Simulation summary

ZnAl2Se2S2 (space group C2), (10-1) surface
functional: DFT (r2SCAN)
surface energy: 0.62 J/m2

V2SiO5 (space group I4_1/amd), (112)-oriented surface
functional: DFT (r2SCAN)
surface energy: 1.55 J/m2

SiB3 (space group Imma), (010)-oriented surface
functional: DFT (r2SCAN)
remark: may be polar
surface energy: 2.09 J/m2

SrMg5Sn2 (space group Immm), (130) surface
functional: DFT (r2SCAN)
surface energy: 0.67 J/m2